{"formula": "the aqueous cleavage of the Si-N bond of Si(OH)3-NHSiF3 (a cluster model of silicon nitride) by H3PO4", "case": "3 further explicit waters, etchant at 1 mol/L, associative path", "xc": "ωB97M-V/C-PCM//B3LYP-D4", "remark": "this method missed its lab check; ωB97M-V's Si-N barriers are far below those from measured etch rates", "Gibbs energy barrier at 25 °C (largest rise from the reactants or any minimum reached first) [kJ/mol]": 74.2, "log10 of the Eyring rate per bond in s⁻¹ (25 °C, 1 mol/L of etchant)": -0.2}